Calculated properties

transition-state theory on r²SCAN+rVV10 gives one Cl2 molecule in vitreous SiO2 (remark: not checked against measurements; a learned potential made the glass; uncertain by an order of magnitude or more; a real film may be far more permeable) a log10 permeability in mol/(m s Pa) at 200 °C (dilute-gas limit, median of 5 cells) of -29.7, a log10 permeability in mol/(m s Pa) at 400 °C (dilute-gas limit, median of 5 cells) of -25.7 and a log10 permeability in mol/(m s Pa) at 900 °C (dilute-gas limit, median of 5 cells) of -21.5.
DD-r²SCAN predicts that the point defect Y_Hf in monoclinic HfO2 in P21/c, No. 14 (μ_tot(q = 0) = 1 μB, μ_tot(q = -1) = 0 μB) (remark: the same atoms are lower as another defect) has a mass-weighted displacement ΔQ between charge states 0 and -1 of 3.55 amu^½ Å and a maximum atomic displacement between charge states 0 and -1 of 0.17 Å.
LAK on r²SCAN geometries predicts that an O atom (bonded to 2 In, 1 Ga and 1 Zn; 3.32 Å from the defect) at an O vacancy holding one H (charge -1; as H on metal; the missing O was bonded to 1 In, 1 Ga and 1 Zn; nearest metals In at 1.5 Å, Ga at 1.6 Å, Ga at 2.6 Å, Ga at 3.5 Å and Ga at 3.6 Å) in amorphous InGaZnO4 (remark: such values missed their lab check; a learned potential made the glass; the structure isn't a minimum in HSE06; metals trap two of the electrons, and in HSE06 such forms are almost never as stable as charge +1) has an oxygen-17 quadrupolar coupling C_Q of 1.10 MHz.
r²SCAN+rVV10 predicts that ethanol adsorbed on Si(100)-(2×1), with one H on each dimer atom (1.18 nm² cell) (remark: not checked against measurements) has a molecular E_ads, negative for exothermic adsorption of -0.33 eV.
optB88-vdW//r²SCAN+rVV10 gives tricarbonyl(trimethylenemethane)ruthenium adsorbed on a full inhibitor layer of pyridine (bound by pyridine → pyridine*; 2.5 per nm²), less one molecule per cell, on bare Ru(0001) (1.57 nm² cell) (remark: not checked against measurements) a molecular E_ads, negative for exothermic adsorption of -2.28 eV.
harmonic transition-state theory on r²SCAN+rVV10//rev-vdW-DF2 predicts that the elementary step HCOOH* → HCOO* + H* on CH2CHCH2-covered Mo(110) with 2.7 preadsorbed CH2CHCH2 per nm² (periodic surface cell of 1.12 square nanometres) (remark: the same calculation in rev-vdW-DF2 missed its lab check on clean surfaces' barriers; the barrier may be too high, as the path starts above the reactants' lowest state; any barrier to entering the layer is left out) has a log10 of the reactive sticking coefficient at 300 °C, neglecting site blocking by the layer of 0.0.
HSE06 on r²SCAN+rVV10 geometries gives wurtzite ZnO with Mg on 58.3% of the cation sites (stress-free, one quasi-random Mg28Zn20O48 cell, lowest unconstrained path found for polarization reversal in 48 formula units) a calculated bandgap (at the transition state) of 4.0 eV.
r²SCAN+rVV10 on rev-vdW-DF2 geometries predicts that an ordered monolayer of the phosphonic acid C6H7O3P (R-PO(OH)2 → RPO3* + H2, R = phenyl) on bare Cu(100) (3.94 molecules per nm², 2 per cell) (remark: not checked against measurements) has a SAM formation energy per molecule vs the unfunctionalized surface and gas-phase precursor (negative if exothermic) of -2.03 eV and a substrate work function before coating of 4.66 eV.
r²SCAN+rVV10 gives a (100)-cut slab of θ-Al2O3 (C2/m) with 6 cationic layers and vacuum on both sides (indexed using lattice parameters 11.8, 2.9 and 5.6 Å, 2×1 simulation cell, 3 H2O per 33 Å² added to each of the two surfaces) (remark: not checked against measurements) a Δd_1,2/d_bulk (cation layers counted from the surface, average of both surfaces) of 0.0 %, a Δd_2,3/d_bulk (cation layers counted from the surface, average of both surfaces) of -0.2 % and a Δd_3,4/d_bulk (cation layers counted from the surface, average of both surfaces) of 0.0 %.